Calculated properties

Q: What does GGA-PBEsol give for the band of the antisymmetric C-H stretch of CH3 bonded to N (mixed with the symmetric C-H stretch of CH3 bonded to C; the lower in wavenumber of 2 such; one mode per cell) at the reacting site after the step O-H* + (O)2Hf(NEtMe)2* → (O)3Hf(NEtMe)* + HNEtMe (earlier: Hf(NEtMe)4 binds at O-H and loses NEtMe as HNEtMe, then the grafted group loses NEtMe as HNEtMe to another O-H) on a-SiO$_{2}$ with 4.1 surface OH sites per nm² (1.5 nm² cell) (remark: not checked against measurements; one small patch, and a learned potential made the glass; the product may have lower forms)?
A: The infrared intensity (per cell, field normal to the surface) is 0.4 km/mol.

Task: estimate the HSE06 on r2SCAN geometries result for S_Te at the perfect screw dislocation in ZnTe in F$\bar{4}$3m, cubic (Burgers vector 1/2⟨110⟩, line along ⟨110⟩, lowest core structure found, one defect per 17.3 Å of line) (remark: not checked against measurements).
Answer: most stable charge state (at the core, Fermi level at mid-gap) 0.00 e, most stable charge state (in the bulk, Fermi level at mid-gap) 0.00 e and transition level above the bulk valence band (+2/0, at the core) 0.24 eV

Task: estimate the PBEsol ΔSCF on HSE06 geometries result for a Zn atom (bonded to 4 O at 1.88 to 2.05 Å; 2.5 Å from the defect's centre; 0.6 Å into the amorphous InGaZnO4 from the interface) at interstitial H (charge +1; 0.6 Å into the amorphous SiO2 from the interface) in a stack of amorphous InGaZnO$_{4}$ with an amorphous SiO$_{2}$ overlayer (remark: atoms' shifts narrowly missed their lab check; one small model of the interface).
Answer: core-level Zn 2p binding-energy shift (relative to the same atom without the defect) 1.02 eV, initial-state part of the Zn 2p shift (relative to the same atom without the defect) 0.97 eV and final-state (screening) part of the Zn 2p shift (relative to the same atom without the defect) 0.05 eV

Task: estimate the rev-vdW-DF2 on r2SCAN+rVV10 geometries result for a single N atom on suspended single-layer h-BN containing a double vacancy (remark: r2SCAN+rVV10 missed the one such barrier measured; bonds of the sheet break open; the top is no saddle, but the path's highest minimum; only between two bound sites, not for getting free; leaving the opening costs more; changing places with one of the sheet's atoms may be far easier; partly strain, at r2SCAN+rVV10's lattice constant).
Answer: barrier to pass through the sheet from where it lands 0.00 eV

Task: estimate the ωB97M-V//ωB97X-D3(BJ) result for gas-phase Si(CH$_{3}$)$_{3}$(N(CH$_{3}$)$_{2}$) + PH$_{3}$ ⟶ CH$_{3}$N(CH$_{3}$)Si(CH$_{3}$)$_{2}$PH$_{2}$ + CH$_{4}$.
Answer: reaction enthalpy at 298 K -21.8 kJ/mol, Gibbs energy of reaction at 100 °C and 1 bar -16.5 kJ/mol, Gibbs energy of reaction at 200 °C and 1 bar -15.1 kJ/mol, Gibbs energy of reaction at 300 °C and 1 bar -13.7 kJ/mol and Gibbs energy of reaction at 400 °C and 1 bar -12.2 kJ/mol

Q: What does r2SCAN with semicore states give for an O atom (bonded to 2 In and 2 Zn at 1.93 to 2.22 Å) in amorphous indium gallium zinc oxide with an atomic ratio of In:Ga:Zn = 2:1:3 (defect-free, quenched sample 3) (remark: such values missed their lab check; a learned potential made the glass)?
A: The quadrupole coupling C_Q of ¹⁷O is 1.87 MHz.

Q: What does B2GP-PLYP-D3(BJ)//ωB97X-D3(BJ) give for the gas-phase dissociative electron attachment e⁻ + Hf(NiPr2)(OMe)3 → Hf(OMe)3⁻ + NiPr2 (remark: not checked against measurements)?
A: The thermochemical threshold energy at 0 K is 3.72 eV.

Task: estimate the r²SCAN result for a pair made of substitutional Sn on the Hf site and an interstitial H atom in monoclinic HfO$_{2}$ in P2$_{1}$/c, monoclinic (net spin 1 μB at charge -2 and 0 μB at charge -3) (remark: one charge is never the lowest (negative U); the pair isn't bound at some charges; the host also self-traps holes; such values missed their lab check).
Answer: emission width at 0 K (hole capture at charge -3) 0.48 eV